Q: What does r2SCAN meta-GGA give for FeRh$_{5}$Ga$_{2}$ intermetallic (I4/mmm)?
A: The iron 3d occupation number per atom is 6.4, the mean energy of the filled iron 3d states measured from the Fermi level is -3.73 eV, the rhodium 4d occupation number per atom is 8.3, the mean energy of the filled rhodium 4d states measured from the Fermi level is -2.76 eV, the gallium 4s occupation number per atom is 1.0 and the mean energy of the filled gallium 4s states measured from the Fermi level is -7.73 eV.

Task: estimate the r2SCAN+rVV10 result for ScZrTe4 (P2/m).
Answer: average interband ε₂ between 800 and 2500 nm 9.7

Task: estimate the r2SCAN meta-GGA result for ordered Zr$_{2.5}$Ti$_{2.5}$Ge$_{3}$ (Amm2).
Answer: C11 280 GPa, C12 45.1 GPa, C13 44.4 GPa, C22 271 GPa, C23 106 GPa and C33 277 GPa

Q: What does r2SCAN+U+rVV10 give for the potassium indium titanium bromide KIn$_{2}$TiBr$_{6}$ (P$\bar{1}$)?
A: The potassium 3p occupation number per atom is 6.0, the occupied K 3p band centre relative to the VBM is -13.40 eV, the indium 5s occupation number per atom is 1.9, the occupied In 5s band centre relative to the VBM is -2.67 eV, the indium 5p occupation number per atom is 0.8 and the titanium 3d occupation number per atom is 2.4.

Task: estimate the r2SCAN meta-GGA result for the yttrium titanium silicide YTi$_{2}$Si$_{4}$ (Immm).
Answer: yttrium 4d occupation number per atom 2.5, mean energy of the filled yttrium 4d states measured from the Fermi level -3.30 eV, titanium 3d occupation number per atom 3.1, mean energy of the filled titanium 3d states measured from the Fermi level -2.02 eV, silicon 3p occupation number per atom 3.0 and mean energy of the filled silicon 3p states measured from the Fermi level -4.26 eV

Q: What does r2SCAN meta-GGA give for BaPdGa$_{4}$ intermetallic (Pmma)?
A: The volume-normalized absorption cross section of a small nanosphere in water (400–700 nm) is 13 μm²/μm³ and the volume-normalized absorption cross section of a small nanosphere in water (700–1350 nm) is 5.1 μm²/μm³.

Q: What does r2SCAN meta-GGA give for ZrCoAl$_{3}$ intermetallic (Pnma)?
A: The theoretical E$_{g}$ is 0.00 eV.

Task: estimate the HSE06 hybrid DFT result for Tl$_{2}$Rb$_{2}$Se$_{2}$S (C2/m).
Answer: theoretical E$_{g}$ 0.47 eV

Task: estimate the r2SCAN+rVV10 result for BaTe4Cl6 (P-1).
Answer: electric field gradient V$_{zz}$ at Ba -12.7 ×10²¹ V/m², (V$_{xx}$ − V$_{yy}$)/V$_{zz}$ at the Ba site 0.87, unsigned quadrupole coupling constant (QCC) of Ba 72.7 MHz and highest Ba NQR frequency 40.7 MHz

Task: estimate the r2SCAN meta-GGA result for the tantalum niobium antimonide TaNb$_{12}$Sb$_{3}$ (Pmmm).
Answer: interband imaginary permittivity ε″ at 3 eV 21 and interband imaginary permittivity ε″ at 5 eV 11

Experimentally, Cu2CdGeSe4 (Pmn21) has a density of 5.686 g/cm³ (wurtz-stannite, 300 K, X-ray).
Task: estimate the r2SCAN meta-GGA result for wurtzite-stannite copper cadmium germanium selenide.
Answer: elastic shear modulus 24.7 GPa, Young's modulus 65.6 GPa, ν 0.33, ρ$_{calc}$ 5.64 g/cm³, bulk modulus (K) 63.1 GPa and universal anisotropy 0.26

Task: estimate the r2SCAN+rVV10 result for SnZrSe$_{3}$S (Pmn2$_{1}$).
Answer: resistivity × MFP, worst axis 875 ×10⁻¹⁶ Ω m²